DFT results

Compound & Symmetry & System & lab value & Theory & Result \\
\hline
cubic mercury(II) telluride & F4̄3m, cubic & temperature: 300 & - & Boltzmann equation in r2SCAN+rVV10 & mean relative phonon linewidth at 300 K (BTE, r2SCAN) 10.62 % \\
As1 Bi1 Dy1 Sb1 Se6 & P2₁/m, monoclinic & - & - & r2SCAN+rVV10 & cell volume per atom 26.4 Å^3/atom \\
Br1 Cl5 Rb2 & Pmn2₁, orthorhombic & (100) facet & - & r2SCAN+rVV10 & surface energy 0.17 J m-2 \\
Ba1 Si1 Sr1 & F4̄3m, cubic & - & - & r2SCAN+rVV10 & modulus of rigidity 14 GPa; Young's modulus (Y) 36 GPa \\
NaLuF4 & P3 & temperature: 300 & - & Boltzmann equation in r2SCAN & Tr(κ_L)/3 (r2SCAN, T = 300 K) 2.21 W/(m·K); κ_lat along the lowest-conductivity axis (T = 300 K, BTE, r²SCAN) 1.99 W/(m·K); κ_L,max/κ_L,min at 300 K (r2SCAN, BTE) 1.33; r2SCAN average phonon linewidth-to-frequency ratio at 300 K 3.8 % \\
B1 Cu1 S2 & Pmc2₁, orthorhombic & (110) facet & - & r2SCAN & valence band maximum below the vacuum level 5.33 eV \\
K2HgCl4 & Pbam & - & - & r2SCAN+rVV10 & calculated band gap 2.79 eV \\
B2 Be2 O5 & Pna2₁, orthorhombic & - & - & r2SCAN & modulus of rigidity 163 GPa; Young's modulus (Y) 387 GPa \\
Gd7 Mo6 O30 Sc1 & R3̄, rhombohedral & temperature: 300 & - & Boltzmann equation in the hybrid HSE06 & phonon ⟨Γ/ω⟩ at 300 K (HSE06, BTE) 3.89 %; relative coherence contribution to the lattice thermal conductivity at 300 K (BTE, HSE06) 43.65 % \\
Ga1 N2 Y1 & I4̄2d, tetragonal & - & - & r2SCAN & cell volume per atom 13.3 Å^3/atom \\
As2 Ba2 Cl1 La1 & Pmmn, orthorhombic & (001) facet & - & r2SCAN & valence band maximum below the vacuum level 1.95 eV \\
Ag1 Cd1 Rb1 Te2 & Cccm, orthorhombic & - & - & HSE06+D3 & E_form -0.67 eV/atom \\
S1 Te8 & C2, monoclinic & temperature: 600, bands: hse06, carriers: holes, doping: 19 & - & AMSET without the carriers' screening of phonons (r2SCAN's bands fitted to HSE06's, with spin-orbit coupling) & hole mobility at 600 K (AMSET) 29 cm²/Vs; AMSET hole mobility along the second-best axis at 600 K 35 cm²/Vs; relative contribution of polar optical phonons to hole scattering in the pure crystal at 600 K 64 %; intrinsic hole–polar-phonon scattering rate at 600 K 50.9 per ps; hole mobility at p = 10¹⁹ cm⁻³ and 600 K (AMSET) 25 cm²/Vs; p-type conductivity at p = 10¹⁹ cm⁻³ and 600 K (AMSET) 40 S/cm \\
As3 Ca2 Ga1 In1 Pt1 & P6̄m2, hexagonal & (101̄3) facet & - & r2SCAN+rVV10 & surface energy 0.95 J m-2 \\
gallium antimonate & Cmmm, orthorhombic & - & GaSbO4 (tetragonal, P42/mnm): density 6.57 g/cm³ & r2SCAN & theoretical density 6.56 g/cm^3; E_compound − E_competing phases -99 meV per atom; atomization energy per atom 4.59 eV/atom \\
Ba1 K2 Ni3 O6 & P1̄, triclinic & - & - & r2SCAN+U & theoretical density 4.39 g/cm^3; E_compound − E_competing phases 64 meV per atom \\